DFT results

| crystal | space group | case | method | E(ε) − E(0) [meV/atom] | direction-averaged in-plane stress σ_ip (positive for tension) [GPa] |
|---|---|---|---|---|---|
| zinc-blende boron nitride | - | -2% biaxial strain in the (001) plane | r2SCAN | 14.52 | -19.87 |
| ordered Si2.25Ge0.75N4 | P1 | -0.5% biaxial strain in the (100) plane | PBE | 0.749 | -2.167 |